First-principles data

formula, symmetry, case, functional, remark, result
the reactant complex of the gas-phase oxidative addition PtCl2(CO)2 + CH3CH2I → Pt(C2H5)Cl2I(CO)2, -, singlet, ωB97M-V//ωB97X-D3(BJ), not checked against measurements, H − H(separated reactants) at 298 K -26.7 kJ mol⁻¹
Au adatom on suspended graphene with a double vacancy in which 4 of the edge carbons are substituted by O, -, "adsorbed state, 70-atom supercell of the sheet", r²SCAN+rVV10, -, work function of the face carrying the atom 4.26 eV
entrance-channel complex of the gas-phase RuF5 + N2H4 → Ru(NH2NH)F4 + HF protolysis, -, on the quartet potential energy surface, ωB97M-V//ωB97X-D3(BJ), not checked against measurements; spin-contaminated, H − H(separated reactants) at 298 K -177.1 kJ mol⁻¹
ZnO, -, "Rh_{Zn} defect, total magnetic moment 2 μB for q = +1 and 3 μB for q = 0", HISS, "a lower electronic state was found; one vibration describes it poorly; such barriers missed their lab check, and real ones can be far lower", "classical electron trapping barrier from configuration-coordinate potential energy curves, defect charge +1 before capture 0.08 eV; activation barrier for capture of an electron at charge +1, Marcus model 0.00 eV; classical hole capture barrier at charge 0 from the configuration coordinate diagram 0.04 eV; hole capture barrier from Marcus theory (initial charge state 0) 0.01 eV"
clean (0001) surface of ruthenium, -, "tricarbonyl(trimethylenemethane)ruthenium adsorbed on a full inhibitor layer of thiophene (bound by thiophene → C4H4S*; 2.5 per nm²), less one molecule per cell,, A = 1.57 nm², P = 10 Pa", transition-state theory on r²SCAN+rVV10, not checked against measurements; it binds more strongly between the inhibitors; with estimated vibrations, "log10 θeq of the intact molecule at 250 °C, neglecting reactions -6.3"
ScAl3, Pm-3m, Zr_{Al} defect, LAK + defect scattering theory, not checked against measurements, specific residual resistivity (dilute limit) 30.7 μΩ cm per at.%
"indium zinc oxide (amorphous, 1 In per 3 Zn)", -, "O atom (bonded to 4 Zn; 3.18 Å from the defect) at an O vacancy holding one H (charge +1; as H on metal; the missing O was bonded to 1 In and 3 Zn; nearest metals Zn at 1.9 Å, Zn at 1.9 Å, Zn at 2.5 Å, In at 2.7 Å and In at 3.3 Å)", r2SCAN, such values missed their lab check; a learned potential made the glass; the structure isn't a minimum in HSE06, C_Q(¹⁷O) 2.63 MHz; η (EFG) 0.53
gaseous B(vinyl)2⁻, -, "triplet, anion of: divinylboron", ωB97M-V//ωB97X-D3(BJ), "the singlet is spin-contaminated, so the true gap is probably about twice this", ΔE_elec(singlet − triplet) 0.11 eV